Simulation summary

Within DFT (PBEsol), Heusler Ni2MnSn (biaxial ε∥ = -1.6%, (111) plane) is found to have a DOS near EF (about ±0.2 eV) of 0.654 states/eV per atom, an average Fermi velocity of 4.325 10⁵ m/s, a spin polarization P close to the Fermi level of -28.77 %, a maximum spin magnetic moment on a single atom of 3.314 Bohr magnetons, a strain energy of 7.090 meV atom⁻¹ and a direction-averaged in-plane stress σip (positive for tension) of -5.284 GPa.
A two-dimensional structure of SnPt2Se6 was studied in HSE06 hybrid DFT, where its theoretical Eg^dir equals 2.027 eV.
AgGaOS (space group R3m) was studied in MACE-MPA-0 (machine-learned potential) (remark: without LO-TO splitting), where its highest phonon wavenumber at q = 0 (without LO–TO splitting) equals 363 1/cm.
Within WC, Y166 (space group P6/mmm) (ε = +2.4% along [0001], all other strain components zero) is found to have a magnetization M of 1.03 Bohr magnetons per atom.